Computed values

Bi2Ge2O7 (C2/m, No. 12), (010) slab by r2SCAN -> surface energy 0.5 J/m2
Ti2RuOs (Fm-3m, No. 225), (311) slab by r2SCAN -> surface energy 3.3 J/m2
Cu2GaAlTe4 (I-4, No. 82), (110) slab by r2SCAN -> surface energy 0.4 J/m2
TiW4C5 (R-3m, No. 166), (01-18) slab by r2SCAN -> surface energy 3.6 J/m2
YNiZn11 (C2/m), (111) surface, no spin by r2SCAN -> surface energy 1.2 J/m2
ThMn2Pt3Sb3 (Imm2), (010) surface by r2SCAN -> surface energy 0.9 J/m2
MgSn2S3 (Pnma, No. 62), (001) slab by r2SCAN -> surface energy 0.2 J/m2
TlCd2O2(BO3) (Pbam, No. 55), (201) slab by r2SCAN (remark: may be polar) -> surface energy 0.8 J/m2
LiAlN (P-3m1, No. 164), (0001) slab by r2SCAN -> surface energy 0.3 J/m2
Zr6CuAu2 (Fmmm, No. 69), (001) slab by r2SCAN -> surface energy 1.6 J/m2
CaCdSi2P4 (Pc, No. 7), (110) slab by r2SCAN (remark: may be polar) -> surface energy 0.7 J/m2
CoPd7 (I4/mmm), (114) surface by RPBE -> surface energy 1.1 J/m2